First-principles data

We ran rev-vdW-DF2 on CaSe₂Tl₂ in R3̄m, #166 and found that its formation energy is -1.0 eV per atom. When CaCrO3 in Pnma is calculated with r²SCAN+U, the bulk modulus is 195 GPa. Experiment gives CaCrO3 (Pnma) a bulk modulus of 189 GPa (perovskite, 298 K, high-pressure x-ray diffraction). When the Vac_N⁰ defect in Al₁₈AsN₁₇ in Pmc2₁, #26 is calculated with r2SCAN meta-GGA, the change of the net moment by a vacancy is 1 μB. We ran r²SCAN+rVV10 on CdS₂Sn in R3̄m, #166 and found that its magnetic moment is 0.0 μB per atom. We ran r2SCAN meta-GGA on KTcO3 in Pm-3m and found that its bulk modulus is 200 GPa. When S₃SbSc in P2₁/m, #11 is calculated with r²SCAN+rVV10, the formation energy is -1.2 eV per atom. When C₉La in P3̄m1, #164 is calculated with r²SCAN+D4, the formation energy is -0.1 eV per atom. We ran r²SCAN+D4 on GeS₂ in P4̄c2, #116 and found that its computed band gap is 1.6 eV. As measured, GeS2 (amorphous) has an optical gap of 3.07 eV. When Os₂Si₂Zr in I4/mmm, #139 is calculated with r2SCAN meta-GGA, the magnetic moment is 0.0 μB per atom. We ran r2SCAN meta-GGA on TiNbGaGe3 in C2 and found that its magnetic moment is 0.0 μB per atom. When Br₁₀C₂Ca₃Pr₄ in C2/m, #12 is calculated with r²SCAN+rVV10, the formation energy is -1.7 eV per atom. When BiGe₂Pd₆ in P6̄2m, #189 is calculated with RPBE, the adsorption energy of H by RPBE is -0.18 eV. We ran r2SCAN meta-GGA on CuFePd₆ in Fm3̄m, #225 and found that its bulk modulus is 182 GPa. We ran r²SCAN+rVV10 on F₁₆MoO₁₆P₈Tl₇ in C2/m, #12 and found that its volume is 16 Å³ per atom. We ran r2SCAN meta-GGA on the (111) surface of Co8Ni13B6Sb2 in Fm-3m (remark: on the Ni side of (111), next to Ni) and found that its energy of H2O's fragments side by side in r2SCAN is -0.65 eV. When AlCu₂InTe₄ in I4̄, #82 is calculated with the study of doping limits (r²SCAN+rVV10, against HSE06's band edges), the p-type doping limit above the valence-band top is -0.28 eV and the n-type doping limit below the conduction-band bottom is 0.82 eV.